{"compound": "β-Si3N4", "system": "starting from the P63 structure", "method": "DFT (PBE)", "energy per atom referenced to the P63/m structure [meV per atom]": 0.00}